Computed values

antiparallel bilayer of HfS2 on H-MoTe2 sliding from AbA BaC to AbA CbA stacking, registry given bottom first, anions in caps, strained to a shared lattice constant a by optB86b-vdW (remark: not checked against measurements) → in-plane lattice constant 3.563 Å
Au (Fm-3m), Ga on Au's site by RPBE + defect scattering theory → residual resistivity per atomic percent in the dilute limit 2.36 μΩ cm per at.%